Calculated properties

When CaRuPb2O6 (R-3) (+4.5% uniaxial deformation along [1-100]) is calculated with r²SCAN, the net magnetization is 0.20 μB/atom.